In3Sn in I4/mmm, (100) facet, 9.4 Å slab
functional: optPBE-vdW
remark: doubtful: it includes the strain energy of another functional's geometry
surface energy γ: 0.40 J/m²

Sc2FePt, (110)-oriented slab, ≈11 Å thick, Fe → Co substitution at the outermost Fe sites
functional: DFT (PBEsol)
E_vac − E_F: 3.96 eV

Hf8C4N3 in C2/m
functional: v2-sregTM
electronic DOS in a window of about ±0.4 eV centered on the Fermi energy: 0.241 states/eV per atom

CsHgTlCl6 in P312, Pb-on-Tl substitution (PbTl), 1 of 6 replaced
functional: TASK
total magnetization of the cell: 1 Bohr magnetons
highest spin magnetic moment among all atomic sites: 0.231 Bohr magnetons

tetragonal SrHfO3, Re-on-Sr substitution (ReSr), 1 of 6 replaced
functional: vdW-DF-C09
total magnetization of the cell: 5 Bohr magnetons
highest spin magnetic moment among all atomic sites: 4.095 Bohr magnetons

Fe3Ni3Pt8In2 in Fmm2
functional: r2SCAN meta-GGA
calculated bandgap energy: 0.00 eV

LaRu2SiAs in I4mm
functional: r²SCAN+SOC
electronic DOS in a window of about ±0.2 eV centered on the Fermi energy: 0.423 states/eV per atom

A15 Mo3Ge, W-on-Mo substitution (WMo), with 16.7% tungsten
functional: DFT-LDA
electronic DOS in a window of about ±0.4 eV centered on the Fermi energy: 0.485 states/eV per atom

Hf3ZrSe7Te in P3m1, neutral Hf vacancy (site 2 of 3), 36-atom cell, from the pure elements
functional: r2SCAN meta-GGA
remark: doubtful: it includes the strain energy of another functional's geometry
E_f: 8.12 eV

1T-TaS2, Se-on-Ta substitution (SeTa), 1 of 9 replaced
functional: vdW-DF3-opt1
electronic DOS in a window of about ±0.4 eV centered on the Fermi energy: 0.391 states/eV per atom

Zr8Bi in I4/mmm, (001) facet, 8.4 Å slab
functional: r2SCAN meta-GGA
surface energy γ: 1.52 J/m²

Pd5Zn4Al in P4/mmm, (110) surface, 6.6 Å film
functional: optB88-vdW
E_vac − E_F: 4.58 eV

Hf3ZrBi2As2 in P3m1
functional: WC
electronic DOS in a window of about ±0.2 eV centered on the Fermi energy: 0.263 states/eV per atom

Ni3Sn in Pmmn, (001) facet, 4.5 Å slab
functional: r2SCAN meta-GGA
E_vac − E_F: 4.67 eV

GaAl4P4As in Cm, (010) surface, 5.8 Å film
functional: WC
remark: doubtful: it includes the strain energy of another functional's geometry
surface energy γ: 1.03 J/m²

Mg3VRh4 in R-3m
functional: DFT (PBEsol)
elastic tensor component C33: 275.6 GPa
elastic tensor component C44: 70.48 GPa
polycrystalline Poisson's ratio ν (Hill average): 0.292
v_L (polycrystal): 5.705 km s⁻¹
shear sound speed (polycrystalline): 3.094 km s⁻¹
elastic Debye temperature θ_D: 424.9 K

MgCd2S3 in P-3m1, (10-10) facet, 13.1 Å slab
functional: PET-MAD-S 1.6+D3(BJ) (machine-learned potential)
surface energy γ: 1.27 J/m²

CoC4N2H8O4 in C2/m, isolated sheet, 1 ML
functional: HSE06+D3
remark: doubtful: two programs disagree under rVV10
calculated bandgap energy: 4.22 eV

monoclinic AlNbO4 in C2/m, Hf-on-Nb substitution (HfNb), 1 of 6 replaced
functional: TASK
total magnetization of the cell: 1.002 Bohr magnetons
highest spin magnetic moment among all atomic sites: 0.648 Bohr magnetons

Mg2Ge2Se3Te3 in Cm
functional: DFT (PBEsol)
remark: doubtful: it relaxed to a cell whose proportions differ from the given one's by over 8%
volume per atom: 25.9 Å³ per atom

Ca2Pt2In3Sn in Cm, Zn-on-In substitution (ZnIn) (next to 5 Ca, 3 In, 3 Pt and 1 Sn), with 16.7% zinc
functional: DFT-LDA
electronic DOS in a window of about ±0.4 eV centered on the Fermi energy: 0.393 states/eV per atom

ScSe2, (001)-oriented slab, ≈10 Å thick, Se → S substitution at the outermost Se sites
functional: HSE06 hybrid DFT
electron affinity: 4.14 eV

Hf2V3Fe in R-3m, Zr substituting for Hf, 1 in 8
functional: LAK
electronic DOS in a window of about ±0.4 eV centered on the Fermi energy: 0.993 states/eV per atom

Ba2TiNbO6 in Fm-3m, Pb-on-Ti substitution (PbTi), 1 of 4 replaced
functional: HSE06 hybrid DFT
electronic DOS in a window of about ±0.4 eV centered on the Fermi energy: 0.104 states/eV per atom

HBiSe2O6 in Cmc21, sheet, 3 layers
functional: SevenNet-l3i5+D3(BJ) (machine-learned potential)
cleavage energy E_cl: 0.16 J/m²

Zr5ZnSb3 in P63/mcm, neutral Zn antisite on the Zr site (ZnZr) (8-fold site), calculated in a cell of 36 atoms
functional: rMS-RPBEl
electronic DOS in a window of about ±0.4 eV centered on the Fermi energy: 0.518 states/eV per atom

GdCuGe in P63/mmc, (11-20) facet, 8.4 Å slab
functional: HSE06 hybrid DFT
electronic DOS in a window of about ±0.2 eV centered on the Fermi energy: 0.184 states/eV per atom
spin polarisation near the Fermi level: 39.48 %
highest spin magnetic moment among all atomic sites: 7.114 Bohr magnetons

W2Cr2CN3 in P-6m2, Si-on-C substitution (SiC), 1 of 4 replaced
functional: MS0
substitution energy: 1.01 eV

La4PtNiPd2 in Pmm2
functional: PET-OMat-S (machine-learned potential)
K_0: 65 GPa

CdSnP2 chalcopyrite
functional: HSEsol
volume per atom: 24.8 Å³ per atom

Mg2Au in Pnma, neutral Au antisite on the Mg site (AuMg) (site 1 of 2), calculated in a cell of 24 atoms
functional: r2SCAN meta-GGA
electronic DOS in a window of about ±0.4 eV centered on the Fermi energy: 0.298 states/eV per atom

Li2TeCl6 in P-31m, sheet, 3 layers
functional: vdW-DF3-opt1
calculated smallest direct gap: 2.852 eV